Simulation summary

OH-terminated amorphous Al2O3 (7.2 OH nm⁻²), MoCl5 adsorbed on a full inhibitor layer of butylphosphonic acid (bound by BuPO3H2 + OH* → PC4H10O3* + H2O; 5.4 per nm²), less one molecule per cell,, cell footprint 1.11 nm², gas pressure set to 10 Pa by transition-state theory on r²SCAN+rVV10 (remark: not checked against measurements; one patch of a glass that a learned potential made; the reference layer relaxed to a lower form; the slab has a lower form; with estimated vibrations) -> log10 of the equilibrium fractional coverage by the intact molecule at 400 °C, ignoring reactions -4.7
Cu(111) (clean surface), bis(ethylcyclopentadienyl)ruthenium adsorbed on a full inhibitor layer of CF3COOH (bound by CF3COOH → C2O2F3* + ½ H2; 6.1 per nm²), less one molecule per cell,, cell footprint 1.48 nm², gas pressure set to 10 Pa by transition-state theory on optB88-vdW//r²SCAN+rVV10 (remark: not checked against measurements; the adsorbed precursor is ionized, so this holds only at about one per cell; with estimated vibrations) -> log10 of the equilibrium fractional coverage by the intact molecule at 250 °C, ignoring reactions -1.8
amorphous SiO2 with 4.1 OH per nm², tris(acetylacetonato)ruthenium adsorbed on a full inhibitor layer of bis(dimethylamino)dimethylsilane (bound by SiMe2(NMe2)2 + H* → SiC4H12N* + C2H7N; 2.1 per nm²), less one molecule per cell,, 1.45 nm² cell, gas at 10 Pa by transition-state theory on optB88-vdW//r²SCAN+rVV10 (remark: not checked against measurements; one patch of a glass that a learned potential made; the reference layer relaxed to a lower form; the slab has a lower form; with estimated vibrations) -> log10 of the equilibrium fractional coverage by the intact molecule at 250 °C, ignoring reactions -0.2
W(110) (clean surface), tricarbonyl(cycloheptatriene)molybdenum adsorbed on a full inhibitor layer of (dimethylamino)trimethylsilane (bound by SiMe3(NMe2) → SiC5H14N* + ½ H2; 2.0 per nm²), cell footprint 1.48 nm², gas pressure set to 10 Pa by transition-state theory on optB88-vdW//r²SCAN+rVV10 (remark: not checked against measurements; with estimated vibrations) -> log10 of the equilibrium fractional coverage by the intact molecule at 250 °C, ignoring reactions -7.2
OH-terminated amorphous HfO2 (6.7 OH nm⁻²), HfI4 adsorbed on a full inhibitor layer of acetic acid (bound by AcOH + OH* → C2H3O2* + H2O; 6.7 per nm²), cell footprint 1.19 nm², gas pressure set to 10 Pa by transition-state theory on rev-vdW-DF2//r²SCAN+rVV10 (remark: not checked against measurements; one patch of a glass that a learned potential made; with estimated vibrations) -> log10 of the equilibrium fractional coverage by the intact molecule at 250 °C, ignoring reactions -2.0
a-Si3N4 with 4.3 NH2/nm² and 4.3 NH/nm², W(CO)6 adsorbed, cell footprint 1.16 nm², gas pressure set to 10 Pa by transition-state theory on optB88-vdW//r²SCAN+rVV10 (remark: not checked against measurements; one patch of a glass that a learned potential made; the slab has a lower form) -> log10 of the equilibrium fractional coverage by the intact molecule at 250 °C, ignoring reactions -7.3
Mo(110) (clean surface), MoOF4 adsorbed on a full inhibitor layer of butanethiol (bound by BuSH → C4H9S* + ½ H2; 5.9 per nm²), cell footprint 1.54 nm², gas pressure set to 10 Pa by transition-state theory on optB88-vdW//r²SCAN+rVV10 (remark: not checked against measurements; it binds more strongly between the inhibitors; rates may be too high at low temperature; the adsorbed precursor is ionized, so this holds only at about one per cell; with estimated vibrations) -> log10 of the equilibrium fractional coverage by the intact molecule at 400 °C, ignoring reactions -3.9
Ru(0001) (clean surface), bis(ethylcyclopentadienyl)ruthenium adsorbed on a full inhibitor layer of 1,2-ethanedithiol (bound by ethanedithiol → C2H5S2* + ½ H2; 3.2 per nm²), less one molecule per cell,, cell footprint 1.57 nm², gas pressure set to 10 Pa by transition-state theory on rev-vdW-DF2//r²SCAN+rVV10 (remark: not checked against measurements; with estimated vibrations) -> log10 of the equilibrium fractional coverage by the intact molecule at 250 °C, ignoring reactions -4.9
clean (100)-oriented TiN surface, SiH2I2 adsorbed on a full inhibitor layer of aniline (bound by aniline → C6H6N* + ½ H2; 4.5 per nm²), less one molecule per cell,, cell footprint 1.78 nm², gas pressure set to 10 Pa by transition-state theory on rev-vdW-DF2//r²SCAN+rVV10 (remark: not checked against measurements; with estimated vibrations) -> log10 of the equilibrium fractional coverage by the intact molecule at 400 °C, ignoring reactions -8.3
OH-terminated amorphous TiO2 (4.1 OH nm⁻²), Hf(NO3)4 adsorbed, cell footprint 1.46 nm², gas pressure set to 10 Pa by transition-state theory on HSE06-D3(BJ)//r²SCAN+rVV10 (remark: not checked against measurements; one patch of a glass that a learned potential made) -> log10 of the equilibrium fractional coverage by the intact molecule at 250 °C, ignoring reactions -0.7
clean (010) surface of orthorhombic NiSi (Pnma, b < a and b < c), MoOCl4 adsorbed, cell footprint 1.13 nm², gas pressure set to 10 Pa by transition-state theory on rev-vdW-DF2//r²SCAN+rVV10 (remark: not checked against measurements; the slab has a lower form) -> log10 of the equilibrium fractional coverage by the intact molecule at 250 °C, ignoring reactions 0.0